{"formula": "InHfPSe6", "sg": "P6322", "xc": "r2SCAN+rVV10", "volume [Å³/atom]": 26.6}
{"formula": "Sc₂Co₂Se₅", "sg": "I4/mmm", "xc": "r2SCAN+rVV10", "volume [Å³/atom]": 19.7}
{"formula": "BiFe", "sg": "C2/m", "xc": "r2SCAN+rVV10", "volume [Å³/atom]": 23.2}
{"formula": "Cr₃MgSe₄", "sg": "Pm3̄m", "xc": "DFT-r2SCAN", "volume [Å³/atom]": 19.2}